Calculated properties

PBEsol predicts that Rh₃MnMg₂ (space group P4/mmm) has a lattice constant a of 3.036 Å and a cell length c of 9.188 Å.